Simulation summary

When chromium replacing titanium (CrTi) in rutile (TiO$_{2}$) (charge -1, spin 3/2, about D2h symmetry, nucleus: O with 2 Ti at 1.91 Å and 1 Cr at 1.99 Å, 1.99 Å from the atom with the most spin, mean of 2 alike) is calculated with DD-PBE0 on HSE06 geometries, the isotropic ¹⁷O hyperfine coupling a is 3.71 MHz, the axial ¹⁷O hyperfine coupling b (A∥ = a + 2b) is 0.43 MHz, the quadrupole coupling eQVzz/h of ¹⁷O is -2.18 MHz and the net spin on the atom (in its Voronoi cell) is 0.011 electrons.
When gold replacing aluminum (AuAl) in α-Al$_{2}$O$_{3}$ (R$\bar{3}$c) (charge 0, spin 1, about C3 symmetry, nucleus: O with 4 Al at 1.83 to 2.00 Å, 4.21 Å from the atom with the most spin, mean of 3 alike) is calculated with hybrid DFT (HSE06), the isotropic ¹⁷O hyperfine coupling a is -2.71 MHz, the axial ¹⁷O hyperfine coupling b (A∥ = a + 2b) is -0.86 MHz, the quadrupole coupling eQVzz/h of ¹⁷O is 2.17 MHz, the field-gradient asymmetry η is 0.87, the net spin on the atom (in its Voronoi cell) is 0.009 electrons and the net s spin on the atom (in its PAW sphere) is 0.001 electrons.
When C on O's site next to Ti on Ga's site in β-Ga2O3 (C2/m) (charge 0, spin 1/2, on the Ga site with 6 O at a mean 2.00 Å and the O site with 3 Ga at a mean 1.87 Å, about Cs symmetry, nucleus: O with 3 Ga at 1.84 to 1.96 Å, 3.02 Å from the atom with the most spin) is calculated with PBEsol on HSE06 geometries (remark: this charge is never the stable one), the isotropic ¹⁷O hyperfine coupling a is -6.52 MHz, the axial ¹⁷O hyperfine coupling b (A∥ = a + 2b) is -4.59 MHz, the quadrupole coupling eQVzz/h of ¹⁷O is 6.32 MHz and the net spin on the atom (in its Voronoi cell) is 0.032 electrons.
We ran DD-PBE0 on HSE06 geometries on the aluminum-aluminum pair (AlGe–AlGe) in tetragonal GeO$_{2}$ (charge 0, spin 1, about Cs symmetry, nucleus: O with 1 Al at 1.98 Å and 2 Ge at 1.98 to 2.04 Å, 2.86 Å from the atom with the most spin) and found that its isotropic ¹⁷O hyperfine coupling a is -27.1 MHz, its axial ¹⁷O hyperfine coupling b (A∥ = a + 2b) is -62.6 MHz, its quadrupole coupling eQVzz/h of ¹⁷O is -11.8 MHz and its net spin on the atom (in its Voronoi cell) is 0.821 electrons.
We ran hybrid DFT (HSE06) on the gallium-hydrogen pair (Ga$_\text{Mg}$–H$_\text{i}$) in MgO (charge -1, spin 1/2, about C3v symmetry, nucleus: O with 5 Mg at 2.01 to 2.11 Å and 1 Ga at 2.28 Å, 2.28 Å from the atom with the most spin, mean of 3 alike) (remark: this charge is never the stable one) and found that its isotropic ¹⁷O hyperfine coupling a is -134 MHz, its axial ¹⁷O hyperfine coupling b (A∥ = a + 2b) is -13.5 MHz, its quadrupole coupling eQVzz/h of ¹⁷O is -0.49 MHz, its field-gradient asymmetry η is 0.54, its net spin on the atom (in its Voronoi cell) is 0.095 electrons and its net s spin on the atom (in its PAW sphere) is 0.015 electrons.
We ran hybrid DFT (HSE06) on F on O's site next to Zr on La's site in hexagonal La2O3 (P-3m1) (charge +1, spin 1/2, on the O site with 6 La at a mean 2.73 Å, about C1 symmetry, nucleus: O with 1 Zr at 2.14 Å and 3 La at 2.31 to 2.37 Å, 2.14 Å from the atom with the most spin) and found that its isotropic ¹⁷O hyperfine coupling a is -6.70 MHz, its axial ¹⁷O hyperfine coupling b (A∥ = a + 2b) is -6.21 MHz, its net spin on the atom (in its Voronoi cell) is 0.074 electrons, its net s spin on the atom (in its PAW sphere) is 0.001 electrons and its net p spin on the atom (in its PAW sphere) is 0.026 electrons.
We ran DD-PBE0 on HSE06 geometries on the niobium-nitrogen pair (Nb$_\text{Hf}$–N$_\text{i}$) in baddeleyite-type HfO$_{2}$ (charge -1, spin 1/2, about C1 symmetry, nucleus: O with 3 Hf at 2.14 to 2.24 Å and 1 Nb at 2.23 Å, 2.23 Å from the atom with the most spin) (remark: this charge is never the stable one) and found that its isotropic ¹⁷O hyperfine coupling a is -0.40 MHz, its axial ¹⁷O hyperfine coupling b (A∥ = a + 2b) is -4.09 MHz, its quadrupole coupling eQVzz/h of ¹⁷O is -1.02 MHz and its net spin on the atom (in its Voronoi cell) is 0.039 electrons.
We ran PBEsol on HSE06 geometries on the lanthanum-silicon pair (LaZr–SiZr) in monoclinic ZrO$_{2}$ (P2$_{1}$/c) (charge 0, spin 1/2, about C1 symmetry, nucleus: O with 1 O at 2.13 Å and 3 Zr at 2.19 to 2.27 Å, with the most spin) (remark: a lower, rearranged state exists) and found that its isotropic ¹⁷O hyperfine coupling a is -42.2 MHz, its axial ¹⁷O hyperfine coupling b (A∥ = a + 2b) is -90.5 MHz, its quadrupole coupling eQVzz/h of ¹⁷O is -9.00 MHz and its net spin on the atom (in its Voronoi cell) is 0.589 electrons.
When Mo on Zn's site in wurtzite ZnO (P63mc) (charge +2, spin 1, about C3v symmetry, nucleus: O with 4 Zn at 1.92 to 1.99 Å, 4.35 Å from the atom with the most spin, mean of 6 alike) is calculated with hybrid DFT (HSE06), the isotropic ¹⁷O hyperfine coupling a is -0.96 MHz, the axial ¹⁷O hyperfine coupling b (A∥ = a + 2b) is -0.25 MHz, the quadrupole coupling eQVzz/h of ¹⁷O is -0.57 MHz, the field-gradient asymmetry η is 0.22, the net spin on the atom (in its Voronoi cell) is 0.002 electrons and the net p spin on the atom (in its PAW sphere) is 0.001 electrons.
We ran hybrid DFT (HSE06) on the magnesium-sulfur pair (MgSi–SO) in α-quartz SiO$_{2}$ (charge -1, spin 1/2, about C1 symmetry, nucleus: O with 2 Si at 1.61 Å, 3.45 Å from the atom with the most spin) and found that its isotropic ¹⁷O hyperfine coupling a is -2.26 MHz, its axial ¹⁷O hyperfine coupling b (A∥ = a + 2b) is -0.74 MHz, its quadrupole coupling eQVzz/h of ¹⁷O is -5.45 MHz, its field-gradient asymmetry η is 0.24, its net spin on the atom (in its Voronoi cell) is 0.006 electrons and its net p spin on the atom (in its PAW sphere) is 0.002 electrons.
We ran PBEsol on HSE06 geometries on an oxygen–yttrium divacancy (VO–VY) in cubic Y$_{2}$O$_{3}$ (charge -2, spin 1/2, on the Y site with 6 O at a mean 2.28 Å, about C1 symmetry, nucleus: O with 4 Y at 2.22 to 2.34 Å, 4.29 Å from the atom with the most spin) and found that its isotropic ¹⁷O hyperfine coupling a is -10.9 MHz, its axial ¹⁷O hyperfine coupling b (A∥ = a + 2b) is -2.23 MHz and its net spin on the atom (in its Voronoi cell) is 0.046 electrons.
We ran hybrid DFT (HSE06) on manganese replacing titanium (MnTi) in tetragonal SrTiO$_{3}$ (I4/mcm) (charge 0, spin 3/2, about C1 symmetry, nucleus: O with 1 Ti at 1.92 Å, 1 Mn at 1.95 Å and 2 Sr at 2.66 to 2.69 Å, 1.95 Å from the atom with the most spin) (remark: some of the distortion may be the host's own; its structure isn't quite that of the measured centre) and found that its isotropic ¹⁷O hyperfine coupling a is 0.72 MHz, its axial ¹⁷O hyperfine coupling b (A∥ = a + 2b) is 1.97 MHz, its quadrupole coupling eQVzz/h of ¹⁷O is -3.75 MHz, its field-gradient asymmetry η is 0.01, its net spin on the atom (in its Voronoi cell) is 0.006 electrons and its net s spin on the atom (in its PAW sphere) is -0.001 electrons.
When the oxygen-tin pair (OAs–SnGa) in GaAs (charge +1, spin 1/2, about C3v symmetry, nucleus: O with 3 Ga at 2.02 to 2.03 Å, part of the defect, 2.97 Å from the atom with the most spin) is calculated with DD-PBE0 on HSE06 geometries (remark: this charge is never the stable one), the isotropic ¹⁷O hyperfine coupling a is -79.3 MHz, the axial ¹⁷O hyperfine coupling b (A∥ = a + 2b) is -10.2 MHz, the quadrupole coupling eQVzz/h of ¹⁷O is 6.18 MHz and the net spin on the atom (in its Voronoi cell) is 0.097 electrons.
We ran DD-PBE0 on HSE06 geometries on the lanthanum-silicon pair (LaHf–SiHf) in hafnon (HfSiO$_{4}$) (charge -2, spin 1/2, about C1 symmetry, nucleus: O with 1 Si at 1.60 Å and 1 Hf at 2.10 Å, 2.6 Å from the atom with the most spin) and found that its isotropic ¹⁷O hyperfine coupling a is -57.9 MHz, its axial ¹⁷O hyperfine coupling b (A∥ = a + 2b) is -4.60 MHz, its quadrupole coupling eQVzz/h of ¹⁷O is -2.67 MHz and its net spin on the atom (in its Voronoi cell) is 0.045 electrons.
We ran hybrid DFT (HSE06) on yttrium replacing tin (YSn) in rutile SnO$_{2}$ (charge 0, spin 1/2, about Cs symmetry, nucleus: O with 3 Sn at 2.06 to 2.10 Å, 2.84 Å from the atom with the most spin, mean of 2 alike) and found that its isotropic ¹⁷O hyperfine coupling a is -2.49 MHz, its axial ¹⁷O hyperfine coupling b (A∥ = a + 2b) is -4.72 MHz, its quadrupole coupling eQVzz/h of ¹⁷O is 6.40 MHz, its field-gradient asymmetry η is 0.21, its net spin on the atom (in its Voronoi cell) is 0.024 electrons and its net s spin on the atom (in its PAW sphere) is 0.001 electrons.
When nitrogen replacing oxygen (NO) in zircon-type ZrSiO$_{4}$ (charge +3, spin 1, about C1 symmetry, nucleus: O with 1 Si at 1.62 Å and 2 Zr at 2.16 to 2.27 Å, 2.53 Å from the atom with the most spin) is calculated with PBEsol on HSE06 geometries (remark: this charge is never the stable one; a lower, rearranged state exists), the isotropic ¹⁷O hyperfine coupling a is -7.31 MHz, the axial ¹⁷O hyperfine coupling b (A∥ = a + 2b) is -5.76 MHz, the quadrupole coupling eQVzz/h of ¹⁷O is -2.25 MHz and the net spin on the atom (in its Voronoi cell) is 0.068 electrons.
When cobalt replacing hafnium (CoHf) in HfZrO$_{4}$ (Pc) (polar orthorhombic phase, Hf and Zr in alternate (001) planes, charge -3, spin 1, about C1 symmetry, nucleus: O with 1 Zr at 2.01 Å, 1 Hf at 2.04 Å and 1 Co at 2.07 Å, 2.07 Å from the atom with the most spin) is calculated with hybrid DFT (HSE06), the isotropic ¹⁷O hyperfine coupling a is -11.5 MHz, the axial ¹⁷O hyperfine coupling b (A∥ = a + 2b) is -1.52 MHz, the quadrupole coupling eQVzz/h of ¹⁷O is -1.66 MHz, the field-gradient asymmetry η is 0.71, the net spin on the atom (in its Voronoi cell) is 0.009 electrons and the net s spin on the atom (in its PAW sphere) is 0.002 electrons.
When the scandium-oxygen pair (Sc$_\text{Si}$–O$_\text{i}$) in 4H-SiC (P6$_{3}$mc) (4H polytype, charge +1, spin 1, on the quasi-cubic site of Si, about C1 symmetry, nucleus: O with 1 C at 1.37 Å, 1 Si at 1.68 Å and 1 Sc at 2.03 Å, part of the defect, 1.37 Å from the atom with the most spin) is calculated with PBEsol on HSE06 geometries (remark: the ground state is unsure), the isotropic ¹⁷O hyperfine coupling a is -2.81 MHz, the axial ¹⁷O hyperfine coupling b (A∥ = a + 2b) is -4.97 MHz, the quadrupole coupling eQVzz/h of ¹⁷O is 7.90 MHz and the net spin on the atom (in its Voronoi cell) is 0.094 electrons.